First-principles data

## MgIrZn (space group I4mm), (110) surface, 8.9 Å film
r²SCAN results
surface formation energy: 1.60 J/m²

## (010)-oriented ScTeSe surface (space group Cmcm), d_slab = 7.2 Å
GGA-PBEsol results
surface formation energy: 0.69 J/m²

## (100)-oriented Ti₄MoC₄ surface (space group I4/m), d_slab = 13.5 Å
HSE results
remark: doubtful: it includes the strain energy of another functional's geometry
surface formation energy: 2.75 J/m²

## HfPtGe (space group Pnma), (001) surface, 15.3 Å film
r2SCAN+rVV10 results
surface formation energy: 2.44 J/m²

## (010)-oriented Nb₅GaSn₂ surface (space group C2/c), d_slab = 10.6 Å
PET-MAD-S 1.6 (machine-learned potential) results
surface formation energy: 2.01 J/m²

## (100)-oriented Zn₂Cr₃O₈ surface (space group C2/m), d_slab = 9.5 Å
PBEsol+SOC results
remark: doubtful: it includes the strain energy of another functional's geometry
surface formation energy: 0.52 J/m²

## KCeSe4 (space group P4/nbm), (100) surface, 6.3 Å film
PBEsol+SOC results
surface formation energy: 0.55 J/m²

## Mg2CuInS4 (space group I-42m), (100) surface, 8.4 Å film
PBEsol+D3(BJ) results
remark: doubtful: it includes the strain energy of another functional's geometry
surface formation energy: 1.44 J/m²

## Li3In2 (space group R-3m), (10-11) surface, 11.7 Å film
r²SCAN results
remark: doubtful: it includes the strain energy of another functional's geometry
surface formation energy: 0.71 J/m²

## (100)-oriented CaPdBN surface (space group P4/nmm), d_slab = 9.3 Å
GGA-PBEsol results
surface formation energy: 1.39 J/m²

## (100)-oriented SrPdSi₃ surface (space group I4mm), d_slab = 8.5 Å
GGA-PBEsol results
surface formation energy: 0.99 J/m²

## (110)-oriented AgInSn₃ surface (space group C2/m), d_slab = 12.7 Å
OFR2 results
remark: doubtful: it includes the strain energy of another functional's geometry
surface formation energy: 0.48 J/m²

## (001)-oriented RuAl₂ surface (space group I4/mmm), d_slab = 12.6 Å
MACE-MPA-0 (machine-learned potential) results
surface formation energy: 1.58 J/m²

## (101̄1)-oriented Co₂AgSn₄ surface (space group R3̄m), d_slab = 10.7 Å
PET-OMat-S (machine-learned potential) results
surface formation energy: 0.72 J/m²

## (010)-oriented Co₂PtNi₃ surface (space group Amm2), d_slab = 3.9 Å
PBEsol+SOC results
remark: doubtful: the cell's symmetry or starting geometry may have kept it from a lower structure
surface formation energy: 2.60 J/m²

## (001)-oriented Pt₆Cu₅As surface (space group Immm), d_slab = 5.9 Å
SevenNet-0 (machine-learned potential) results
surface formation energy: 1.88 J/m²

## Ti4AgZn (space group P4/mmm), (110) surface, 6.2 Å film
BEEF-vdW results
remark: doubtful: it includes the strain energy of another functional's geometry
surface formation energy: 1.92 J/m²

## CaY3Bi4 (space group P2/c), (110) surface, 11.2 Å film
GGA-PBEsol results
surface formation energy: 0.78 J/m²

## (100)-oriented Pb₇S₂Se₂Te₃ surface (space group P1̄), d_slab = 8.9 Å
AM05 results
remark: doubtful: it includes the strain energy of another functional's geometry
surface formation energy: 0.38 J/m²

## Cd3HgSeTe3 (space group Cm), (010) surface, 9.1 Å film
HSE results
surface formation energy: 0.19 J/m²

## (112̄0)-oriented Rh₃Zn₂Sb surface (space group P3̄m1), d_slab = 4.3 Å
SCAN+rVV10 results
remark: doubtful: it includes the strain energy of another functional's geometry
surface formation energy: 1.66 J/m²

## (110)-oriented WAs surface (space group I4₁md), d_slab = 3.5 Å
GGA-PBEsol results
surface formation energy: 1.61 J/m²

## (110)-oriented B2 ThSb surface, d_slab = 10.8 Å
r2SCAN+SOC results
remark: doubtful: it includes the strain energy of another functional's geometry
surface formation energy: 0.76 J/m²

## (111)-oriented RhIn₂ surface (space group Fm3̄m), d_slab = 10.9 Å
mBEEF results
remark: doubtful: it includes the strain energy of another functional's geometry
surface formation energy: 0.81 J/m²